Calculated properties

Na3AgU2S6 [C2/m] by r²SCAN -> ⟨q_Bader⟩(Na) 0.87 e, ⟨q_Bader⟩(Ag) 0.49 e, ⟨q_Bader⟩(U) 2.10 e, ⟨q_Bader⟩(S) -1.21 e
K4Np3MoO12 [C2/m] by r²SCAN+U -> ⟨q_Bader⟩(K) 0.85 e, ⟨q_Bader⟩(Np) 2.78 e, ⟨q_Bader⟩(Mo) 2.05 e, ⟨q_Bader⟩(O) -1.15 e
Y7Pd3 [P63mc] by r²SCAN -> ⟨q_Bader⟩(Y) 1.10 e, ⟨q_Bader⟩(Pd) -2.57 e
Pt2O3F2 [P-1] by r²SCAN -> ⟨q_Bader⟩(Pt) 1.76 e, ⟨q_Bader⟩(O) -0.79 e, ⟨q_Bader⟩(F) -0.57 e
Pb4O2SBr2 [C2/m] by r²SCAN+rVV10 -> ⟨q_Bader⟩(Pb) 1.23 e, ⟨q_Bader⟩(O) -1.24 e, ⟨q_Bader⟩(S) -1.07 e, ⟨q_Bader⟩(Br) -0.68 e
Cs2TlInF6 [Fm-3m] by r²SCAN -> ⟨q_Bader⟩(Cs) 0.92 e, ⟨q_Bader⟩(Tl) 0.89 e, ⟨q_Bader⟩(In) 2.16 e, ⟨q_Bader⟩(F) -0.82 e
Rh3PdZn4 [I4/mmm] by r²SCAN -> ⟨q_Bader⟩(Rh) -0.48 e, ⟨q_Bader⟩(Pd) -0.44 e, ⟨q_Bader⟩(Zn) 0.47 e
CuZnP2O7 [P-1] by r²SCAN+U -> ⟨q_Bader⟩(Cu) 1.35 e, ⟨q_Bader⟩(Zn) 1.45 e, ⟨q_Bader⟩(P) 3.89 e, ⟨q_Bader⟩(O) -1.51 e
ordered Cs0.5Rb0.5GaH4 [R-3m] by r²SCAN -> ⟨q_Bader⟩(Cs) 0.84 e, ⟨q_Bader⟩(Rb) 0.87 e, ⟨q_Bader⟩(Ga) 1.02 e, ⟨q_Bader⟩(H) -0.47 e
Tl2TiI2Br4 [I4/mmm] by r²SCAN+rVV10 -> ⟨q_Bader⟩(Tl) 0.72 e, ⟨q_Bader⟩(Ti) 1.88 e, ⟨q_Bader⟩(I) -0.50 e, ⟨q_Bader⟩(Br) -0.58 e
Sr3MgP [Pm-3m] by r²SCAN+rVV10 -> ⟨q_Bader⟩(Sr) 1.31 e, ⟨q_Bader⟩(Mg) -1.71 e, ⟨q_Bader⟩(P) -2.21 e
K2SeCl4 [I4/mmm] by r²SCAN+rVV10 -> ⟨q_Bader⟩(K) 0.87 e, ⟨q_Bader⟩(Se) 0.59 e, ⟨q_Bader⟩(Cl) -0.58 e
LaMg2CuAu4 [R-3m] by r²SCAN -> ⟨q_Bader⟩(La) 1.69 e, ⟨q_Bader⟩(Mg) 1.59 e, ⟨q_Bader⟩(Cu) 0.21 e, ⟨q_Bader⟩(Au) -1.27 e
Ba6Y3Cu6Co3O22 [P2/m] by r²SCAN+U -> ⟨q_Bader⟩(Ba) 1.58 e, ⟨q_Bader⟩(Y) 2.24 e, ⟨q_Bader⟩(Cu) 1.11 e, ⟨q_Bader⟩(Co) 1.54 e, ⟨q_Bader⟩(O) -1.25 e
SrO3 [Aea2] by r²SCAN -> ⟨q_Bader⟩(Sr) 1.66 e, ⟨q_Bader⟩(O) -0.55 e
MgSnN2 [Pna21] by r²SCAN -> ⟨q_Bader⟩(Mg) 1.70 e, ⟨q_Bader⟩(Sn) 1.99 e, ⟨q_Bader⟩(N) -1.85 e